First-principles data

At the DFT (PBEsol) level, NiBi2 intermetallic (C2/m, #12) shows a magnetic moment per atom of 0.0 μ_B/atom. At the r2SCAN meta-GGA level, GdKSiS4 (P21, #4) (remark: the magnetic order is undecided) shows a magnetic moment per atom of 0.0 μ_B/atom. According to r2SCAN+U, AgCoCl4 (silver cobalt chloride) (P2/m, #10) has a magnetic moment per atom of 0.0 μ_B/atom. At the r2SCAN+rVV10 level, PbHfF6 (Cmme) shows a magnetic moment per atom of 0.0 μ_B/atom. At the DFT (PBE) level, Ba2Mn3O8 (barium manganese oxide) (C2/m, #12) shows a magnetic moment per atom of 0.0 μ_B/atom. At the r2SCAN+D4 level, Bi2Li7S3Br7 (P3m1, #156) shows a magnetic moment per atom of 0.0 μ_B/atom. At the r2SCAN meta-GGA level, Lu2HgF8 (lutetium mercury fluoride) (Cm, #8) shows a magnetic moment per atom of 0.0 μ_B/atom. At the r2SCAN+rVV10 level, Pb2MgWO6 (lead magnesium tungsten oxide) (Cm, #8) shows a magnetic moment per atom of 0.0 μ_B/atom. At the r2SCAN+rVV10 level, Gd6OsBi2 (P-62m) (remark: the magnetic order is undecided) shows a magnetic moment per atom of 5.2 μ_B/atom. According to r2SCAN meta-GGA, Na2ZrCl6 (P21/c) has a magnetic moment per atom of 0.0 μ_B/atom. At the r2SCAN+U+rVV10 level, RbCrCl3 (P21/c) shows a magnetic moment per atom of 0.0 μ_B/atom. At the r2SCAN meta-GGA level, Ni2PtAl3 intermetallic (P-3m1, #164) shows a magnetic moment per atom of 0.0 μ_B/atom. At the r2SCANh level, calcite-type InBO3 (R-3c) shows a magnetic moment per atom of 0.0 μ_B/atom. According to DFT (PBE), Heusler Pd2LiSi has a magnetic moment per atom of 0.0 μ_B/atom. At the r2SCAN meta-GGA level, Ni2BeAl (P4/mmm) (remark: the magnetic order is undecided) shows a magnetic moment per atom of 0.1 μ_B/atom. At the r2SCAN meta-GGA level, Sc3SiC4 (Immm, #71) shows a magnetic moment per atom of 0.0 μ_B/atom.